Simulation summary

According to r2SCAN+rVV10, trirutile Ta2VO6 (100) (4.8-Å-thick slab) (remark: not the ground state) has a largest local spin magnetic moment μ_spin of 2.188 Bohr magnetons.
According to r2SCAN+D3(BJ)-ATM, neutral antisite Ti on the Zr sublattice in ordered Zr0.4Ti0.6C (R-3m) (40-atom supercell, referenced to the pure elements) has an E_form of 0.08 eV.
At the HSE level, TaWCo4 (10-10) (P63mc) (12.1-Å-thick slab) (remark: doubtful: it includes the strain energy of another functional's geometry) shows an E_surf of 3.06 J m⁻².
According to HSE, KZnP (P63/mmc) has a theoretical minimum direct band gap of 1.617 eV.